First-principles data

With rev-vdW-DF2, we obtain for SiClCH₃(a) → SiCH₃(a) + Cl(a) on the Ni(111) facet a dTS(Si-Cl), breaking bond of 2.57 Å, a modulus of the imaginary harmonic frequency of the transition structure on a rigid slab of 84 cm^-1, a q_Bader(ads) at the TS of 0.25 e and a zero-point vibrational energy correction to the forward reaction barrier of -0.01 eV.
Calculations on an inhibitor layer of aniline (bound by aniline + OH* → C6H6N* + H2O) on Cu₂O(100) model of the Cu native oxide, with 5.6 bridging OH sites per nm² (simulation cell cross-section 1.43 nm²) with rev-vdW-DF2//r²SCAN+rVV10 (remark: r2SCAN+rVV10 missed its lab check on layers' densities and losses) yield a reaction energy per additional molecule on increasing the coverage from 4.2 to 4.9 nm⁻² of 0.31 eV.
With r²SCAN+rVV10, we obtain for an Au monomer on Ir(111) (remark: this method missed its lab check on metal adatoms) an E_ads (vs. isolated atom, negative = bound) of -3.448 eV.
With rev-vdW-DF2, we obtain for an adlayer of atomic Mo on Mo/N-terminated β-Mo2N(001) (cell cross-section 1.08 nm^2) (remark: not checked against measurements; at best metastable in rev-vdW-DF2) a mean formation energy per adsorbate at 20.4 per nm², against Mo(s) of 0.54 eV.
Calculations on the SiHI₂ + Br channel of gas-phase SiHBrI₂ dissociation with PBE0-D3(BJ)//ωB97X-D3(BJ) (remark: not checked against measurements) yield a BDE(0 K) of 3.68 eV.
With LC-ωPBE-D3(BJ)/SMD//B3LYP-D4, we obtain for Si–Ge bond cleavage in SiH(OH)₂-GeH₃ (a cluster model of SiGe) by HF in aqueous solution (extra explicit waters: 3, etchant: 1 M, mechanism: associative) (remark: this method missed its lab check) a ΔGRC relative to isolated reactants (T = 25 °C) of 19.3 kJ/mol, a ΔG_TS1 vs. isolated reactants (Si–F bond making plus 2 H transfers, T = 25 °C) of 52.8 kJ/mol, a Gibbs free energy of the first intermediate (adduct) relative to the separated reactants at 25 °C of 50.1 kJ/mol, a Gibbs free energy of TS2 (Si–Ge bond cleavage) relative to the separated reactants at 25 °C of 74.0 kJ/mol, a ΔG of the second intermediate vs. separated reactants (bond broken, new group bound to the center, 25 °C) of 51.0 kJ/mol and a product-complex free energy at 25 °C, referenced to the free reactants of -95.4 kJ/mol.
Calculations on a regular Al-O bond near the interface of Al2O3 on cation-terminated In0.5Ga0.5As(001) (1.3 Å into the amorphous Al2O3 from interface 1, the upper cation-terminated (001) face of In0.5Ga0.5As against Al2O3, total charge 0, reaction: among the atoms of Al-O + H2, a step that breaks Ga-O, O-Al, O-Al and H-H and forms Ga-H, In-O and O-H) with RPBE + transition-state theory with a kT/h prefactor (remark: one path at one site in one model; a more direct path may be much lower; the start differs between HSE06 and r2SCAN; not checked against measurements) yield a log10 of the zero-point-energy-corrected forward reaction frequency in Hz (s⁻¹) at 125 °C of -8.5 and a log10 of the zero-point-energy-corrected forward reaction frequency in Hz (s⁻¹) at 400 °C of 0.5.
With binary-encounter-Bethe (BEB) theory on Hartree-Fock orbitals with an ωB97M-V threshold, we obtain for gaseous ZrCl2(NMe2)2 (name: dichlorobis(dimethylamido)zirconium) (remark: not checked against measurements; Hartree-Fock's electronic state may differ from DFT's) a total electron ionization cross section at 70 eV of 24.8 Å², a total electron ionization cross section at 100 eV of 24.2 Å², a total electron ionization cross section at 200 eV of 19.3 Å², a total electron ionization cross section at 500 eV of 11.3 Å² and a total electron ionization cross section at 1000 eV of 6.86 Å².
With transition-state theory on rev-vdW-DF2//r²SCAN+rVV10, we obtain for the reaction [C6H6N]* + MoO2Cl2 → Cl* + [C6H6N]MoO2Cl at a full inhibitor layer of aniline (bound by aniline + OH* → C6H6N* + H2O; 4.2 per nm²), less one molecule per cell, on amorphous HfO2 with 6.7 OH per nm² (1.19 nm² cell, gas at 10 Pa) (remark: not checked against measurements; from a constrained structure, not a true saddle; in the adsorbed product the ligand only bridges to the surface; one patch of a glass that a learned potential made; the constraint may raise the top; with estimated vibrations) a log10 of the net turnover frequency in s⁻¹ at 250 °C, neglecting competing reactions of -2.5, a log10 of the net turnover frequency in s⁻¹ at 400 °C, neglecting competing reactions of -2.2 and a log10 of the net turnover frequency in s⁻¹ at 550 °C, neglecting competing reactions of -2.0.
Calculations on a Zn atom (bonded to 4 O; 3.43 Å from the defect) at an O vacancy holding one H (charge -1; as H on metal; the missing O was bonded to 3 In and 1 Zn; nearest metals In at 1.7 Å, Zn at 2.0 Å, Zn at 2.2 Å, Zn at 2.7 Å and Zn at 3.0 Å) in a-InZnO (In:Zn = 1:3) with LAK on r²SCAN geometries (remark: such values missed their lab check; a learned potential made the glass; it may ionize in a larger cell; metals trap two of the electrons, and in HSE06 such forms are almost never as stable as charge +1) yield a C_Q(⁶⁷Zn) of -8.7 MHz.
With r2SCAN, we obtain for an O vacancy with added 2 F near the interface of Al2O3 on Al0.25Ga0.75N(0001) (1.1 Å into the amorphous Al2O3 from interface 2, the N face, (000-1), of Al0.25Ga0.75N against Al2O3) (remark: one site in one model; a nearby site is lower; a lower state of another sort isn't counted; a lower structure may be missing; not checked against measurements) a binding energy (positive if bound) relative to 2 free F atoms (Fermi level at the VBM of Al0.25Ga0.75N) of 8.70 eV.
With r2SCAN, we obtain for the polar Pca2₁ phase of ZrO₂ with 6.25 cat.% In and compensating vacancies on 1.56% of O sites ((111) film, εxx = εyy = +2%, single SQS cell (Zr₃₀In₂O₆₃)) (remark: not checked against measurements) an a lattice parameter of 5.339 Å, a unit-cell dimension along the b axis of 5.121 Å and a c lattice parameter of 5.136 Å.